Computed values

Calculations on an I atom (bonded to Hf of the surface; accepting an H bond from O) of reacted HI (split into I (on Hf) and H (on O)) on monoclinic HfO2(-111) hydroxylated to 2.3 bridged and 2.3 terminal OH groups/nm² (areal coverage of 0.76 per square nanometer) with r2SCAN+rVV10 (remark: other products may be lower) yield a bond length I-Hf (to the surface) of 2.94 Å, a hydrogen-bond length from H to its acceptor (accepted from O) of 2.81 Å and a height above the adsorbate-free surface's top heavy atom of 1.3 Å.